Simulation summary

Task: estimate the optB86b-vdW result for orthorhombic NaClO4.
Answer: magnetic moment per atom 0.00 μB per atom

Task: estimate the PBE result for orthorhombic BaSmCuSe3 in Cmcm, no. 63 (remark: 4f levels left out).
Answer: calculated electronic band gap 0.96 eV

Task: estimate the r2SCAN+rVV10 result for monoclinic CrOF2 in C2/c, no. 15.
Answer: formation energy from the elements -2.56 eV/atom

Task: estimate the r2SCAN result for BaOs2O6 in P-31m.
Answer: maximum atomic magnetic moment μ_max 1.16 Bohr magnetons, saturation magnetisation μ_0M_s 0.00 T and lowest energy among non-FM spin configurations, referenced to FM -282 meV per magnetic atom

Q: What does r2SCAN+rVV10 give for monoclinic Rb2HgS2 in C2/m, no. 12?
A: The formation energy from the elements is -0.98 eV/atom.

Task: estimate the r2SCAN result for cubic Cs2InSbI6 in Fm-3m, no. 225.
Answer: magnetic moment per atom 0.00 μB per atom

Task: estimate the PBE result for orthorhombic WMnB2 in Pmc21, no. 26.
Answer: calculated electronic band gap 0.00 eV

Task: estimate the r2SCAN+rVV10 result for Cu2CdSiSe4 in Pmn21.
Answer: magnetic moment per atom 0.00 μB per atom

Task: estimate the HSE06 result for monoclinic RbLu2OF5 in Pm, no. 6.
Answer: calculated smallest direct band-gap energy E_g,dir 6.81 eV

Task: estimate the PBE result for ReOs in Pmma.
Answer: formation energy from the elements -0.10 eV/atom

Q: What does r2SCAN give for hexagonal FeSe in P63/mmc?
A: The magnetic moment per atom is 0.00 μB per atom.

Task: estimate the HSE06 result for trigonal Sc2CI2 in P-3m1, no. 164.
Answer: calculated electronic band gap 0.74 eV

Q: What does HSE06 give for chalcopyrite ZnGeAs2?
A: The calculated electronic band gap is 1.04 eV.
In experiments on it, the band gap is 1.15 eV.

Task: estimate the r2SCAN result for orthorhombic YRhB4 in Cmmm, no. 65.
Answer: D_calc 6.38 g cm⁻³, cohesive energy per atom 6.39 eV/atom and total density of states (TDOS) at E_F 0.21 per eV per atom

Task: estimate the HSE06 result for KTaB2O6 in Pmn21.
Answer: calculated smallest direct band-gap energy E_g,dir 5.55 eV, D_calc 4.09 g cm⁻³ and energy relative to the most stable decomposition products -8 meV per atom

Q: What does r2SCAN+rVV10 give for monoclinic Rb2NaAu3Bi2 in P21/m, no. 11?
A: The G is 9.2 GPa and the Young's modulus (Y) is 24.2 GPa.

Task: estimate the r2SCAN+rVV10 result for rhombohedral Th2SiTe2 in R-3m, no. 166.
Answer: D_calc 7.22 g cm⁻³ and cohesive energy per atom 5.55 eV/atom

Task: estimate the PBEsol result for monoclinic MgBe3Si4N8 in P21, no. 4.
Answer: formation energy from the elements -1.30 eV/atom

Task: estimate the PBE result for cubic ScSi in Pm-3m, no. 221.
Answer: cell volume per atom 18.3 A^3/atom

Q: What does r2SCAN give for tetragonal KBaTa2O6 in P4/mmm, no. 123?
A: The compression modulus is 202 GPa.

Task: estimate the r2SCAN result for hexagonal ordered W0.75Mo0.25C in P-6m2, no. 187.
Answer: cell volume per atom 10.4 A^3/atom

Task: estimate the derived from the RPA on formation and cohesion (on PBEsol's orbitals) result for tetragonal MgIrZn2 in I4/mmm, no. 139.
Answer: formation energy per magnesium atom in the random phase approximation -1.21 eV

Q: What does r2SCAN+rVV10 give for tetragonal CsSrTeCl in P4/mmm, no. 123?
A: The D_calc is 4.09 g cm⁻³ and the cohesive energy per atom is 3.77 eV/atom.

Q: What does r2SCAN give for cubic Hf2CoOs in Fm-3m, no. 225?
A: The formation energy from the elements is -0.60 eV/atom.